hybrid DFT (HSE06) gives stannite-type Cu2HgSiTe4 (-1% axial strain in the [100] direction) a computed Eg of 0.86 eV. HISS predicts that RuFeCoGa in F-43m has a computed Eg of 0.00 eV. DFT (r2SCAN) predicts that β-BaCu2S2 (-0.75% axial strain in the [110] direction) (remark: doubtful: the differences between the cells may be largely numerical noise or rounding; without LO-TO splitting) has a maximum zone-center phonon frequency (no LO-TO splitting) of 297 cm^-1. hybrid DFT (HSE06) gives In2HfBr2I4 in C2/m a computed direct band gap of 2.936 eV. DFT (r2SCAN) gives CsCuBr2 in P4/nmm an orientationally averaged effective hole mass (harmonic average) of 1.455 m_0. MS-B86bl predicts that Ta7Cr in Pmmm has a N(E) within ~0.2 eV of EF of 1.094 states/eV per atom. r²SCAN+rVV10 predicts that PdNiSb4 in P4/mmm has a N(E) within ~0.2 eV of EF of 0.304 states/eV per atom. BEEF-vdW gives NiIr3Ga4 in Im-3m a volume of 14.1 Å³/atom. DD-RSH-CAM gives CS2 (carbon disulfide) in P4_2/mnm a computed Eg of 5.88 eV. CAM-B3LYP predicts that Al2Te3 (aluminum telluride) in Imm2 has a computed direct band gap of 4.361 eV. Measurements on Al2Te3 (hexagonal, P63mc) find a band gap of 2.3 eV. PBEsol+SOC predicts that Cs2NpCl6 in Fm-3m has a net spin moment of 0.30 Bohr magnetons per atom. MACE-MPA-0 (machine-learned potential) predicts that SrZn4Ge3 in P4/mmm has a C44 of 27.33 GPa, a Poisson's ratio νH in the Hill approximation of 0.336, a vL (polycrystal) of 3.721 km s⁻¹, an aggregate shear-wave velocity VS of 1.850 km s⁻¹ and a θD from elastic constants of 228.0 K. PET-MAD-S 1.6+D3(BJ) (machine-learned potential) predicts that Cu4Cd2HfSnS8 in Amm2 (+1.6% axial strain in the [100] direction) has a volume of 20.8 Å³/atom. DFT (PBEsol) gives NaScSSe in R3m a minimum optical phonon frequency ω_min at the Γ point (imaginary modes negative) of 136.7 cm^-1. mTASK predicts that C6H3I3 in P2_12_12_1 (under 4.5 GPa pressure) (remark: doubtful) has an orientationally averaged effective hole mass (harmonic average) of 1.133 m_0. DFT (PBEsol) gives Sc3O in P6_322 (+1.5% biaxial strain in (0001), no Poisson relaxation) a N(E) within ~0.2 eV of EF of 1.418 states/eV per atom, an E_strained − E_unstrained of 4.613 meV per atom and an average in-plane stress (σxx + σyy)/2 (tensile > 0) of 3.108 GPa.